{"compound": "InGaZnO4 (amorphous, quench rate = 270 K/ps)", "system": "O atom (bonded to 1 In, 1 Ga and 2 Zn at 1.85 to 2.14 Å), defect-free, quenched sample 2", "method": "LAK on r²SCAN geometries", "remark": "such values missed their lab check; a learned potential made the glass", "¹⁷O NMR quadrupolar coupling parameter C_Q [MHz]": -3.36}
{"compound": "amorphous Al2O3 with 7.2 OH per nm²", "system": "thiophene adsorbed, 1.11 nm² cell, gas at 10 Pa", "method": "transition-state theory on r²SCAN+rVV10", "remark": "not checked against measurements; includes a surface proton's move; one patch of a glass that a learned potential made; the slab has a lower form", "log10 θ_eq of the intact molecule at 250 °C, neglecting reactions": -5.7}
{"compound": "amorphous TiO2 with 4.1 OH per nm²", "system": "reaction O-H* + MoO2Cl2 → O-MoO2Cl* + HCl at a full inhibitor layer of acetic acid (bound by AcOH + OH* → C2H3O2* + H2O; 4.1 per nm²), less one molecule per cell,, 1.46 nm² cell, gas at 10 Pa", "method": "transition-state theory on ωB97M-V//r²SCAN+rVV10", "remark": "not checked against measurements; one patch of a glass that a learned potential made; with estimated vibrations", "log10 of the site-normalised net rate (s⁻¹) at 250 °C, parallel reactions not considered": 0.8, "log10 of the site-normalised net rate (s⁻¹) at 400 °C, parallel reactions not considered": 0.4, "log10 of the site-normalised net rate (s⁻¹) at 550 °C, parallel reactions not considered": 0.2}
{"compound": "an isolated pair of neutral Cu and Cd atoms", "system": "lowest electronic state found, relative to the separate atoms", "method": "scalar-relativistic Hartree-Fock", "remark": "not checked against measurements", "interaction potential at an internuclear distance of 0.7 Å [eV]": 632.6, "interaction potential at an internuclear distance of 0.8 Å [eV]": 385.4, "interaction potential at an internuclear distance of 0.9 Å [eV]": 243.6, "interaction potential at an internuclear distance of 1 Å [eV]": 156.6, "interaction potential at an internuclear distance of 1.1 Å [eV]": 102.2, "interaction potential at an internuclear distance of 1.2 Å [eV]": 66.24}
{"compound": "beta-Si3N4", "space_group": "P63/m", "system": "Ti on Si's site next to a vacancy of N, charge 0, spin 1/2, on the N site with 3 Si at a mean 1.73 Å, about Cs symmetry, nucleus: Si with 3 N at 1.73 to 1.77 Å, 2.66 Å from the atom with the most spin", "method": "DD-PBE0 on HSE06 geometries", "net spin within the atom's Voronoi cell [electrons]": 0.090}
{"compound": "clean W(110) surface", "system": "reaction Hf(NMe2)4 → C8H23HfN4* + H* (by C-H scission; Hf(NMe2)4 = tetrakis(dimethylamido)hafnium) at a full inhibitor layer of hexafluoroacetylacetone (enol) (bound by Hhfac → C5HO2F6* + ½ H2; 2.0 per nm²), 1.48 nm² cell", "method": "r²SCAN+rVV10", "remark": "the inhibitors move aside, over an unknown barrier", "reacting C···H separation at the transition state [Å]": 1.53, "reacting H···W separation at the transition state [Å]": 1.92, "reacting C···W separation at the transition state [Å]": 2.97}
{"compound": "amorphous SiC:H dielectric whose H atomic fraction is 42% (represented by Si40C44H60)", "system": "one H2 molecule, at one cell's bottleneck, in a ring of 11 Si and 11 C atoms, centred 1.59 Å from the nearest atom of the undisturbed glass, closest contact H to H 1.66 Å", "method": "r²SCAN+rVV10", "remark": "not checked against measurements; the glass is a bond-switching model", "percolation barrier for permeation through the glass, measured from the free gas [eV]": 0.77, "E_TS − E_min for diffusion (TS: highest point of the easiest path through the glass, min: lowest-energy site) [eV]": 0.88, "ΔE_ZPE for the barrier to permeation [eV]": 0.12}
{"compound": "P_Ti at the (011) twin boundary in C54 TiSi2", "system": "one solute atom per 1.13 nm², with a the shortest axis and c the longest", "method": "RPBE", "remark": "not checked against measurements; the fracture surfaces are metastable", "solute-induced change in the work of separation per solute atom in the Rice-Wang model, lowest-energy site on either fracture surface (negative = embrittling) [eV]": -2.59}